DFT results

[RPBE//r2SCAN+rVV10] α-AlF3(01-12) at its sixfold site, reaction Al* + 3 F* + CO(g) → Al vacancy + AlF3(CO)(g) at a top Al atom (originally bonded to 6 F), 1.92 nm² cell (remark: not checked against measurements): overall reaction energy per removed atom = 2.81 eV
[r2SCAN+rVV10] fluorinated monoclinic ZrO2(-111), with 18.0 F per nm², reaction Zr* + 4 F* + 4 Htfac(g) → Zr vacancy + Zr(tfac)4(g) + 4 HF(g) (tfac = trifluoroacetylacetonate) at a top Zr atom (originally bonded to 6 F; already out on the surface, 6.4 Å from its lattice site), in a rebuilt form of the surface, 1.33 nm² cell (remark: this method missed its lab check on which materials etch; the surface has many rebuilt forms, and lower ones may exist; the surface is metastable, as it has a lower form): overall reaction energy per removed atom = 2.25 eV